the gas-phase reaction InCl2(SH) → InCl2 + SH was studied in a collision-limit estimate on PBE0-D3(BJ) (remark: not checked against measurements), where its log10 k∞ (s⁻¹), upper bound, 200 °C equals -14.1, its log10 k∞ (s⁻¹), upper bound, 300 °C equals -8.6 and its log10 k∞ (s⁻¹), upper bound, 400 °C equals -4.7.

the gas-phase reaction IrCl3 → IrCl2 + Cl was studied in a collision-limit estimate on PBE0-D3(BJ) (remark: not checked against measurements; spin-orbit coupling is treated only roughly), where its log10 k∞ (s⁻¹), upper bound, 200 °C equals -12.3, its log10 k∞ (s⁻¹), upper bound, 300 °C equals -7.6 and its log10 k∞ (s⁻¹), upper bound, 400 °C equals -4.2.

Within a collision-limit estimate on ωB97M-V//PBE0-D3(BJ), the gas-phase reaction CoF → Co + F (remark: not checked against measurements; unsure, as CCSD(T) disagrees; spin-contaminated) is found to have a log10 k∞ (s⁻¹), upper bound, 200 °C of -30.4, a log10 k∞ (s⁻¹), upper bound, 300 °C of -22.4 and a log10 k∞ (s⁻¹), upper bound, 400 °C of -16.7.

Within a collision-limit estimate on PBE0-D3(BJ), the gas-phase reaction TiCl3(NC4H8) → TiCl3 + NC4H8 (NC4H8: pyrrolidino) (remark: not checked against measurements) is found to have a log10 k∞ (s⁻¹), upper bound, 200 °C of -12.6, a log10 k∞ (s⁻¹), upper bound, 300 °C of -7.1 and a log10 k∞ (s⁻¹), upper bound, 400 °C of -3.2.

Within a collision-limit estimate on PBE0-D3(BJ), the gas-phase reaction Pb(NEt2)4 → Pb(NEt2)3 + NEt2 (remark: not checked against measurements; at the collision or kT/h limit) is found to have a log10 k∞ (s⁻¹), upper bound, 400 °C of 13.1.

Within a collision-limit estimate on PBE0-D3(BJ), the gas-phase reaction Mo(CO)5(PH3) → Mo(CO)4(PH3) + CO (remark: not checked against measurements) is found to have a log10 k∞ (s⁻¹), upper bound, 200 °C of -1.9, a log10 k∞ (s⁻¹), upper bound, 300 °C of 1.5 and a log10 k∞ (s⁻¹), upper bound, 400 °C of 3.8.

the gas-phase reaction AlMeCl2 → AlMeCl + Cl was studied in a collision-limit estimate on ωB97M-V//PBE0-D3(BJ) (remark: not checked against measurements), where its log10 k∞ (s⁻¹), upper bound, 200 °C equals -38.5, its log10 k∞ (s⁻¹), upper bound, 300 °C equals -28.8 and its log10 k∞ (s⁻¹), upper bound, 400 °C equals -22.0.

the gas-phase reaction Cu(allyl) → Cu + allyl was studied in a collision-limit estimate on r2SCAN-D4//PBE0-D3(BJ) (remark: not checked against measurements), where its log10 k∞ (s⁻¹), upper bound, 200 °C equals -4.0, its log10 k∞ (s⁻¹), upper bound, 300 °C equals -0.5 and its log10 k∞ (s⁻¹), upper bound, 400 °C equals 1.9.

the gas-phase reaction Mo(NtBu)2(StBu)2 → Mo(NtBu)2(StBu) + StBu was studied in a collision-limit estimate on ωB97M(2)//PBE0-D3(BJ) (remark: not checked against measurements), where its log10 k∞ (s⁻¹), upper bound, 200 °C equals -17.2, its log10 k∞ (s⁻¹), upper bound, 300 °C equals -10.5 and its log10 k∞ (s⁻¹), upper bound, 400 °C equals -5.8.

the gas-phase reaction Nb(NtBu)(NEt2)3 → Nb(NtBu)(NEt2)2 + NEt2 was studied in a collision-limit estimate on ωB97M-V//PBE0-D3(BJ) (remark: not checked against measurements), where its log10 k∞ (s⁻¹), upper bound, 200 °C equals -17.1, its log10 k∞ (s⁻¹), upper bound, 300 °C equals -10.4 and its log10 k∞ (s⁻¹), upper bound, 400 °C equals -5.8.

the gas-phase reaction TaMeF4 → TaF4 + Me was studied in a collision-limit estimate on ωB97M-V//PBE0-D3(BJ) (remark: not checked against measurements), where its log10 k∞ (s⁻¹), upper bound, 200 °C equals -13.8, its log10 k∞ (s⁻¹), upper bound, 300 °C equals -8.2 and its log10 k∞ (s⁻¹), upper bound, 400 °C equals -4.3.

the gas-phase reaction SnH3(OMe) → SnH2(OMe) + H was studied in a collision-limit estimate on ωB97M(2)//PBE0-D3(BJ) (remark: not checked against measurements), where its log10 k∞ (s⁻¹), upper bound, 200 °C equals -17.4, its log10 k∞ (s⁻¹), upper bound, 300 °C equals -11.4 and its log10 k∞ (s⁻¹), upper bound, 400 °C equals -7.2.

the gas-phase reaction GeCl3(OH) → GeCl2(OH) + Cl was studied in a collision-limit estimate on ωB97M-V//PBE0-D3(BJ) (remark: not checked against measurements), where its log10 k∞ (s⁻¹), upper bound, 200 °C equals -24.2, its log10 k∞ (s⁻¹), upper bound, 300 °C equals -16.9 and its log10 k∞ (s⁻¹), upper bound, 400 °C equals -11.8.

Within a collision-limit estimate on ωB97M(2)//PBE0-D3(BJ), the gas-phase reaction P(tBu)3 → P(tBu)2 + tBu (remark: not checked against measurements) is found to have a log10 k∞ (s⁻¹), upper bound, 200 °C of -3.8, a log10 k∞ (s⁻¹), upper bound, 300 °C of 0.6 and a log10 k∞ (s⁻¹), upper bound, 400 °C of 3.7.

Within a collision-limit estimate on ωB97M(2)//PBE0-D3(BJ), the gas-phase reaction NiCl2(CO) → NiCl2 + CO (remark: not checked against measurements; a ground state's spin is unsure) is found to have a log10 k∞ (s⁻¹), upper bound, 200 °C of 9.2, a log10 k∞ (s⁻¹), upper bound, 300 °C of 10.4 and a log10 k∞ (s⁻¹), upper bound, 400 °C of 11.2.

the gas-phase reaction SnCl2(NH2Me) → SnCl2 + MeNH2 was studied in a collision-limit estimate on ωB97M-V//PBE0-D3(BJ) (remark: not checked against measurements), where its log10 k∞ (s⁻¹), upper bound, 200 °C equals 6.3, its log10 k∞ (s⁻¹), upper bound, 300 °C equals 8.3 and its log10 k∞ (s⁻¹), upper bound, 400 °C equals 9.7.